First-principles data

When O2 adsorbed on Co/Si-terminated CoSi2(110) is calculated with detailed balance with unit sticking on optB88-vdW//rev-vdW-DF2 (remark: the same calculation in rev-vdW-DF2 missed its lab check on binding energies), the log10(k_des/s⁻¹) at 200 °C is -16.9, the log10(k_des/s⁻¹) at 300 °C is -11.1 and the log10(k_des/s⁻¹) at 400 °C is -7.1.
We ran detailed balance with unit sticking on optB88-vdW//rev-vdW-DF2 on Si2Cl6 adsorbed on Ni/Si-terminated NiSi(111) (remark: the same calculation in rev-vdW-DF2 missed its lab check on binding energies) and found that its log10(k_des/s⁻¹) at 200 °C is 10.1, its log10(k_des/s⁻¹) at 300 °C is 11.2 and its log10(k_des/s⁻¹) at 400 °C is 11.9.